{"formula": "F/NH-terminated a-Si3N4 (4.3 F/nm², 4.3 NH/nm²)", "case": "etch step (*N)2(*NH)SiF + COF2(g) → (*N)2SiF2 + *NH(COF) (COF2 breaking the Si-N back bond (to *NH)), 1.16 nm² slab cell, reaction at the Si with starting bonds of 1.59 Å to F and 1.69, 1.80 and 1.84 Å to N, of which the 1.69 Å one is cleaved", "xc": "r2SCAN+rVV10", "remark": "this method missed its lab check on barriers; its edge-sharing tetrahedra may be unusually reactive; one patch of a glass that a learned potential made; one site of one small amorphous model; the path runs on past a lower adduct; the surface is metastable, as it has a lower form", "activation barrier relative to the adsorbed reactants [eV]": 1.81, "E(TS) − E(separated reactants) [eV]": 1.38, "back-reaction barrier from an intermediate [eV]": 1.01, "overall activation barrier ΔE‡ (largest uphill difference between any state and a subsequent one) [eV]": 1.81}
{"formula": "α-cristobalite SiO2(101) surface with 4.9 single silanols/nm²", "case": "etch step (*O)3Si(CH3) + HF(g) + H2O(g) → (*O)3SiF + CH4(g) + H2O(g) (HF replacing CH3, with H2O as the proton's relay), cell area 1.63 nm²", "xc": "RPBE//r2SCAN+rVV10", "remark": "r2SCAN+rVV10 missed its lab check on barriers; a higher saddle may lie on the way; a lower path may exist; other bonds change too", "activation barrier relative to the adsorbed reactants [eV]": 2.47, "E(TS) − E(separated reactants) [eV]": 1.70, "E(TS) − E(adsorbed products) [eV]": 3.14}
{"formula": "clean Ge(100)-p(2×2) with buckled dimers", "case": "reaction Zr(NMe2)4 → Zr(NMe2)3* + NMe2* (dissociative adsorption), 1.28 nm² supercell", "xc": "RPBE//r2SCAN+rVV10", "remark": "r2SCAN+rVV10 missed its lab check on barriers; crowded by its periodic images; the saddle may be that of another motion", "activation barrier relative to the adsorbed state [eV]": 0.52, "apparent activation energy (TS relative to the separated reactants) [eV]": 0.36, "activation energy of the reverse reaction [eV]": 0.03}
{"formula": "otherwise hydrogen-terminated Si(110) surface", "case": "reaction PH3(g) → PH2* + H* (dissociative adsorption) at two top atoms that face each other across a trough (bare Si and bare Si), 1.25 nm² supercell", "xc": "r2SCAN+rVV10", "remark": "this method missed its lab check on barriers; no saddle was found; the barrier from the intact adsorbed state is unknown", "activation energy from the start of the reaction path [eV]": 0.00}